{"compound": "calcium cadmium chloride CaCdCl₄", "system": "freestanding sheet", "method": "HSE", "calculated band-gap energy [eV]": 5.67}